First-principles data

crystal, space group, case, method, remark, result
LaMnRuP2, I-4m2, -, PBEsol, -, bulk modulus 123 GPa
C2Ge5Si3, Imm2, -, PBEsol, without LO-TO splitting, highest-frequency Γ mode without LO–TO splitting 568 1/cm
Rb2AcOsO6, Fm-3m, "(110) surface, 9.2 Å film", PBEsol, -, surface energy per unit area 0.79 J m⁻²
SrAsH, P21/m, "(110) surface, 12.6 Å film", HISS, -, calculated minimum vertical band gap 1.784 eV
IrNi5(10-10) slab, P-62m, 7.5 Å film, HSE03, -, calculated band gap 0.00 eV
Se4TiZr, P2/m, "point defect Sn_Se (next to 1 Ti and 2 Zr), 1 in 16", r2SCAN+rVV10, -, substitution energy 2.78 eV
NpI3 (neptunium triiodide), P6_3/m, "(0001)-oriented surface, 6.8 Å film", PBEsol+SOC, not the ground state, surface energy per unit area 0.29 J m⁻²
HfNbS6Zr, -, "neutral point defect V_Hf in a sheet, 36-atom cell, from the pure elements", r2SCAN, -, formation energy 4.83 eV
RhSn2, I4/mcm, "(101) surface, 10.6 Å film", r2SCAN+SOC, -, surface energy per unit area 0.85 J m⁻²
Al3AsInSb3, P1, "point defect S_As, 1 in 4", MS-PBEl, -, substitution energy 0.58 eV
tialite (aluminum titanate), -, "point defect Cd_Al, 1 in 12", r2SCAN+D3(BJ), -, substitution energy 8.01 eV
Rh2Ta, C2/m, -, PBEsol+DMFT, -, largest paramagnetic-state d-shell local moment at long times 0.078 Bohr magnetons; max. d-shell μ_inst 1.249 Bohr magnetons; ratio of the quasiparticle effective mass to the band mass 1.119
RuRh4Al5, P4/mmm, "Ag substituting for Ru, 1 in 4", SOGGA11, doubtful: it includes the strain energy of another functional's geometry, substitution energy 1.53 eV
chalcopyrite silver aluminum sulfide, I-42d, "point defect Cd_Ag, 1 in 8", PBEsol, -, substitution energy 0.93 eV
CN2TiZr2, P3m1, "point defect Ta_Zr (next to 3 C and 3 N), 1 in 8", r2SCAN+rVV10, -, DOS near EF (about ±0.4 eV) 0.328 states/eV per atom
AgAuLaPd(11-20) slab, R3m, 11.5 Å film, HSE06, -, DOS near EF (about ±0.2 eV) 0.367 states/eV per atom
At2Cl2Cs2Pb, I4/mmm, "neutral point defect H_i, 35-atom cell", HSE06, "doubtful: differences from other cells or methods may come from unequal k-meshes, smearings or other settings", highest spin moment of any atom 0.348 Bohr magnetons
CoO6SeSr, P312, "neutral point defect Li_i, 27-atom cell", r2SCAN+rVV10, -, DOS near EF (about ±0.4 eV) 0.180 states/eV per atom; electron spin polarization in an energy window around EF -94.61 %; total spin moment per cell 2 Bohr magnetons; highest spin moment of any atom 0.485 Bohr magnetons
CdMgTe5Zn3, -, "slab model of the (010) surface, about 9 Å thick (on the ordered crystal's own axes), with S for the outermost Te", HISS, -, calculated band gap 2.75 eV
Al3Co2(101) slab, I4/mmm, 8.6 Å film, PBEsol+DMFT, -, calculated band gap 0.00 eV
MgZn3S2TeSe, Pm, -, PBEsol, -, average electron effective mass 0.15 mₑ
Li2ZnSi, F-43m, "(110) surface, 4.2 Å film", HSE06, -, calculated band gap 0.00 eV
1T-tantalum carbosulfide, -, "freestanding sheet, 3 layers", HSE06+D3(BJ), -, calculated band gap 0.00 eV
Cu2Hf3PtZn3(10-10) slab, P-62m, 11.8 Å film, HSE06, doubtful: it includes the strain energy of another functional's geometry, surface energy per unit area 2.12 J m⁻²